RPBE-D3//r²SCAN+rVV10 gives HfCp(NMe2)3 adsorbed on bare amorphous InGaZnO4 (coverage 0.86 per nm², intact) (remark: not checked against measurements; one small patch, and a learned potential made the glass) an adsorption energy (negative if bound) of -3.06 eV. RPBE//rev-vdW-DF2 gives CH3CH2OH adsorbed on the Rh(111) surface (remark: the same calculation in rev-vdW-DF2 missed its lab check) an adsorption energy E_ads (negative = bound) of 0.05 eV and a ΔE_f (vs. CH4(g), H2O(g), H2(g)) of 1.98 eV. RPBE-D3//r²SCAN+rVV10 gives AlMe adsorbed on hydroxylated α-Al2O3(0001), with 15.3 bridging OH per nm² (coverage 0.73 per nm², intact) (remark: not checked against measurements; at best metastable, as a reacted form is lower in r2SCAN+rVV10; a bond of the surface opens) an adsorption energy (negative if bound) of -0.72 eV. RPBE-D3//r²SCAN+rVV10 gives Al(CH3)3 on a clean InAs(110) slab (coverage 0.64 per nm², intact) (remark: the same calculation in r2SCAN+rVV10 missed its lab check; counts from the monomer, though the vapour can be largely dimers) an adsorption energy (negative if bound) of -0.97 eV. HSE06-D3//r²SCAN+rVV10 gives atomic N adsorbed on Ge(100)-(2×1), with one Cl on each dimer atom (coverage 0.78 per nm²) (remark: not checked against measurements; distant slab atoms move, so it may depend on the cell's size; a bond of the surface opens) an adsorption energy (negative if bound) of -3.31 eV and a ΔE_ads relative to ½ N2(g) of 1.59 eV. vdW-DF2 predicts that HF on Mo(110) precovered with 0.5 ML O in threefold hollow sites, (2×1) cell (coverage 0.89 per nm², intact) (remark: not checked against measurements; at best metastable, as a reacted form is lower in r2SCAN+rVV10) has an adsorption energy (negative if bound) of -0.36 eV. optB88-vdW//rev-vdW-DF2 predicts that Ru(cymene)(tmm) adsorbed on Ru(0001) precovered with 5.0 H per nm² (1.59 nm² cell, cymene: p-cymene, tmm: trimethylenemethane) (remark: the same calculation in rev-vdW-DF2 missed its lab check on clean surfaces; the search may have missed a lower arrangement of the layer) has an adsorption energy E_ads (negative = bound) of -1.60 eV and an adsorption energy penalty vs. the clean surface (positive = weaker binding) of 0.13 eV. RPBE-D3//r²SCAN+rVV10 predicts that MeOH adsorbed on a free monolayer of h-BN (coverage 0.74 per nm², intact) (remark: not checked against measurements) has an adsorption energy (negative if bound) of -0.23 eV. r²SCAN+rVV10 gives SiCl2 on clean Si(100)-p(2×2) with buckled dimers (coverage 0.85 per nm², intact) (remark: this method missed its lab check; at best metastable, as a reacted form is lower in r2SCAN+rVV10) an adsorption energy (negative if bound) of -2.68 eV. vdW-DF2 predicts that HCl on clean IrO2(110) (coverage 0.83 per nm², intact) (remark: the same calculation in r2SCAN+rVV10 missed its lab check; the search probably missed a loosely bound state; distant slab atoms move, so it may depend on the cell's size; the thin slab distorts; at best metastable, as a reacted form is lower in r2SCAN+rVV10; a bond of the surface opens) has an adsorption energy (negative if bound) of 2.72 eV. RPBE-D3//r²SCAN+rVV10 gives adsorption system of WCl5 on hydroxylated TiO2(001) (anatase), 4.7 terminal OH nm^-2 (coverage 0.78 per nm², intact) (remark: not checked against measurements; the real surface's reconstruction is left out; a bond of the surface opens) an adsorption energy (negative if bound) of -1.70 eV. r²SCAN+rVV10//rev-vdW-DF2 predicts that ring-closed CH2CH2CH2CH2CH2 adsorbed on the aluminum-terminated (110) face of Al3Ti (remark: the same calculation in rev-vdW-DF2 missed its lab check) has an adsorption energy E_ads (negative = bound) of -0.37 eV and an energy of formation from CH4(g) and H2(g) of 3.56 eV. HSE06-D3//r²SCAN+rVV10 gives O2 on β-Si3N4(0001) with 6.0 F and 6.0 NH per nm² (coverage 0.67 per nm², intact) (remark: not checked against measurements) an adsorption energy (negative if bound) of -0.12 eV. HSE06-D3//r²SCAN+rVV10 predicts that AlMe2Cl adsorbed on diamond(111), with one H on each top C atom (coverage 1.14 per nm², intact) (remark: not checked against measurements; counts from the monomer, though the vapour can be largely dimers) has an adsorption energy (negative if bound) of -0.51 eV. rev-vdW-DF2//r²SCAN+rVV10 predicts that acetylacetone (enol) adsorbed on a free monolayer of WS2 (coverage 0.72 per nm², intact) (remark: not checked against measurements) has an adsorption energy (negative if bound) of -0.50 eV. optB88-vdW//rev-vdW-DF2 predicts that the SiCl3N(C(CH3)(NCH(CH3)2))(CH(CH3)2) adsorbate on the Co/Si-terminated CoSi2(110) slab (remark: the same calculation in rev-vdW-DF2 missed its lab check; a lower, chelated state may have been missed) has an adsorption energy E_ads (negative = bound) of -0.71 eV and a formation energy referenced to gas-phase CH4, NH3, SiH4, HCl and H2 of 2.82 eV. r²SCAN+rVV10 gives W(NtBu)2(NMe2)2 adsorbed on α-cristobalite SiO2(101) with 4.9 Si-CH3 per nm² (coverage 0.61 per nm², intact) (remark: not checked against measurements) an adsorption energy (negative if bound) of -0.62 eV. HSE06-D3//r²SCAN+rVV10 gives SiHMe3 adsorbed on a free monolayer of WSe2 (coverage 0.66 per nm², intact) (remark: not checked against measurements) an adsorption energy (negative if bound) of -0.57 eV. ωB97M-V//r²SCAN+rVV10 predicts that SiMe3(OEt) adsorbed on bare Cu2O(111) (coverage 0.81 per nm², intact) (remark: not checked against measurements) has an adsorption energy (negative if bound) of -1.41 eV. RPBE-D3//r²SCAN+rVV10 gives SiCl4 on the fluorinated (111) surface of bixbyite Y2O3 carrying 3.1 bridging F atoms per nm² (coverage 0.52 per nm², intact) (remark: not checked against measurements; at best metastable, as a reacted form is lower in r2SCAN+rVV10) an adsorption energy (negative if bound) of -0.99 eV. HSE06-D3//r²SCAN+rVV10 predicts that H2S over fluorinated rutile SnO2(110) bearing F at 4.7 nm⁻² in terminal and 4.7 nm⁻² in bridging sites (coverage 0.78 per nm², intact) (remark: not checked against measurements; depends on the slab's thickness) has an adsorption energy (negative if bound) of -0.43 eV. r²SCAN+rVV10 predicts that N2O adsorbed on TiN(111), with a full layer of O in the places of the next N (coverage 1.08 per nm², intact) (remark: not checked against measurements; an idealized termination; at best metastable, as a reacted form is lower in r2SCAN+rVV10) has an adsorption energy (negative if bound) of -0.21 eV. HSE06-D3//r²SCAN+rVV10 predicts that Ga(NMe2)3 adsorbed on bare wurtzite ZnO(10-10) (coverage 0.75 per nm², intact) (remark: not checked against measurements; counts from the monomer, though the vapour can be largely dimers) has an adsorption energy (negative if bound) of -3.41 eV. RPBE-D3//r²SCAN+rVV10 predicts that atomic Cl adsorbed on hydroxylated monoclinic HfO2(-111), with 2.3 terminal OH and 2.3 bridging OH per nm² (coverage 0.76 per nm²) (remark: not checked against measurements) has an adsorption energy (negative if bound) of -1.09 eV and a ΔE_ads relative to ½ Cl2(g) of 0.21 eV.